DFT results

Q: What does WC give for BiGaCl6 (space group R-3)?
A: The calculated min. direct gap is 2.625 eV.

Task: estimate the HSE06+D3(BJ) result for Sn3SiS4Se4 (space group P2/m).
Answer: calculated min. direct gap 1.705 eV

Q: What does PBE0 give for ScGaAl2O6 (space group P-3m1) (-1.5% uniaxial strain along [0001])?
A: The calculated min. direct gap is 5.966 eV.

Q: What does WC give for ScInN2 (space group P3m1) (-3.6% [0001] uniaxial strain, lateral dimensions fixed)?
A: The calculated min. direct gap is 0.973 eV.

Q: What does PBEsol give for CsCaP (space group P4/nmm)?
A: The calculated min. direct gap is 1.753 eV.

Q: What does B3LYP give for Cd4HgZnTe6 (space group P3m1) (+3% strain applied along the [0001] axis)?
A: The calculated min. direct gap is 1.255 eV.

Task: estimate the B3LYP result for NaFeAlH6 (space group P312) (-0.75% biaxial strain in the (0001) plane).
Answer: calculated min. direct gap 3.552 eV

Task: estimate the HSE06+D3 result for C20H14N2 (space group P-1) (pressure: 3 GPa).
Answer: calculated min. direct gap 2.832 eV and hole effective mass (harmonic mean over directions) 2.345 m₀

Q: What does HSE06 give for AlInB8P6Sb4 (space group Pm) (-2% strain applied along the [010] axis)?
A: The calculated min. direct gap is 0.599 eV, the elastic strain energy is 4.318 meV per atom and the longitudinal stress in uniaxial tension (+) or compression (−) is -4.640 GPa.

Task: estimate the DD-RSH-CAM result for C24H12Br6 (space group P-1).
Answer: calculated min. direct gap 2.773 eV

Q: What does HSE06 give for MgZn5S4Se2 (space group P3m1) (pressure: 2 GPa)?
A: The calculated min. direct gap is 2.823 eV and the hole effective mass (harmonic mean over directions) is 0.458 m₀.

Q: What does MGGAC give for He (space group Im-3m) (at 1.5 GPa)?
A: The calculated min. direct gap is 21.52 eV.

Q: What does SOGGA give for MgCdSe2 (space group I-42d)?
A: The calculated min. direct gap is 1.509 eV.

Q: What does GW (G0W0 from PBEsol) give for rutile SnO2 (+2.25% shear deformation between [110] and [001])?
A: The calculated min. direct gap is 2.676 eV.
Experimentally, unstrained SnO2 (rutile, P42/mnm) has a band gap of 3.5 eV.

Task: estimate the HSE06+D3(BJ) result for C5H8F4N2O (space group C2/c).
Answer: calculated min. direct gap 6.426 eV

Task: estimate the r2SCAN result for LuBiC3N6 (space group R3) (-2% equibiaxial strain in (0001)).
Answer: calculated min. direct gap 3.199 eV

Q: What does PBEsol give for CaZn7O8 (space group P3m1)?
A: The calculated min. direct gap is 1.017 eV.

Task: estimate the PBEsol0 result for AuInGeSe2S2 (space group C2) (-1.6% strain applied along the [100] axis).
Answer: calculated min. direct gap 2.257 eV

Q: What does HSEsol give for Ge4H6Cl10Si4 (space group P-1)?
A: The calculated min. direct gap is 4.900 eV.

Task: estimate the GW (G0W0 from r2SCAN) result for CSe2 (space group P42/mnm).
Answer: calculated min. direct gap 4.210 eV

Task: estimate the GW (G0W0 from r2SCAN) result for In2GaBNP3 (space group P1) (-1% equibiaxial strain in (010)).
Answer: calculated min. direct gap 0.681 eV

Q: What does HSE06 give for Pt2SnGeSe2 (space group P21) (-3% equibiaxial strain in (001))?
A: The calculated min. direct gap is 1.390 eV, the elastic strain energy is 33.50 meV per atom and the mean in-plane stress (negative in compression) is -9.451 GPa.

Task: estimate the PBE0 result for MgPb3Sn2S6 (space group P3m1).
Answer: calculated min. direct gap 1.023 eV

Q: What does WC give for Hf3ZrO8 (space group P-4m2) (-1% equibiaxial strain in (110))?
A: The calculated min. direct gap is 4.372 eV.